Calculated properties

With r2SCAN+rVV10, we obtain for the reaction SiH3CH3(g) → SiH2CH3* + H* (dissociative adsorption) at neighbouring atoms of two dimers in one row (bare Ge and bare Ge) on unpassivated, adsorbate-free Si(001) surface, 2×1 (cell cross-section 2.36 nm² parallel to the surface) (remark: a state with two lone dangling bonds may have a lower, spin-polarized form) a ZPE contribution to the overall reaction energy, from the separated reactants to the product of 0.03 eV.

With r2SCAN+rVV10, we obtain for the etch step (*Si)SiHCl2 + H(g) → *Si• + SiH2Cl2(g) (H• breaking the last Si-Si back bond) on H-terminated Si(111) with one H per top-layer Si atom (simulation cell with a 1.15 nm² cross-section parallel to the surface) a zero-point vibrational energy correction to the overall reaction energy, separated reactants to separated products of 0.20 eV.